Calculated properties

Calculations on the reaction Al(acac)* → Al* + acac* on Al-terminated Ni2Al3(10-11) (acac: acetylacetonate) with r2SCAN+rVV10//rev-vdW-DF2 (remark: this method puts whole depositions too far uphill) yield a reaction energy (each species adsorbed separately) of -0.50 eV.
With HSE06-D3(BJ)//r2SCAN+rVV10, we obtain for the etch step (*N)SiF3 + HCl(g) → *NH + SiClF3(g) (HCl breaking the last Si-N back bond; once the site has reacted with 2 HF) on a-Si3N4 with 4.3 NH2/nm² and 4.3 NH/nm² (at the Si that starts bonded to F at 1.57, F at 1.58, F at 1.59 and N at 1.68 Å, whose 1.68 Å bond breaks, 1.16 nm² cell) (remark: not checked against measurements; its edge-sharing tetrahedra may be unusually reactive; one patch of a glass that a learned potential made; one site of one small amorphous model; the reference surface relaxed to a lower form; the surface is metastable, as it has a lower form) a reaction energy (from the separated reactants to the separated products) of 0.19 eV and a reaction energy (from the separated reactants to the adsorbed products, before desorption) of -0.06 eV.
Calculations on the reaction CH3* + H* → CH4(g) (recombinative desorption) at facing atoms of two dimer rows (Ge-CH3 and Ge-H) on otherwise clean silicon (001)-(2×1) surface (2.36 nm² cell) with RPBE//r2SCAN+rVV10 (remark: not checked against measurements; a bare dimer is flat rather than buckled in some state; a state with two lone dangling bonds may have a lower, spin-polarized form; its electronic state is in doubt) yield a reaction energy (to the adsorbed products, before desorption) of 0.91 eV.
Calculations on the reaction NH3* → NH2* + H* on Ir(211) precovered with 1.6 acac per nm² (1.82 nm² cell, acac: acetylacetonate) with optB88-vdW//rev-vdW-DF2 (remark: not checked against measurements; the layer rearranges into a lower form than its reference; the layer has a lower arrangement that the search missed; the search may have missed a lower arrangement of the layer) yield a reaction energy (each species adsorbed separately) of -0.38 eV.